DFT results

| crystal | symmetry | system | theory | anharmonicity σ, without zero-point motion, at 300 K by SCPH in a learned potential |
|---|---|---|---|---|
| trigonal Ag2Mg5Cd3I12Br6 | P321 | temperature: 300 | PET-OMAD, anharmonic (SCPH), on a structure that the potential relaxed and DFT didn't | 0.41 |
| Ag2HgGeSe3S | Cm | temperature: 300 | PET-OMAD, anharmonic (SCPH), on a structure that the potential relaxed and DFT didn't | 0.34 |
| cubic BaZrO3 | Pm-3m | temperature: 300 | PET-MAD, anharmonic (SCPH), on a structure that the potential relaxed and DFT didn't | 0.20 |